Simulation summary

formula, symmetry, theory, formation energy [eV per atom]
Si₃As₄, P4̄3m, r2SCAN+rVV10, -0.1
Al₂GeTe, I4̄2d, DFT (r2SCAN), -0.3
Cd₂Sn₂SbP₃, C2, r2SCAN+rVV10, -0.1
Sc₄Ir₂Pt, Fd3̄m, DFT (r2SCAN), -0.8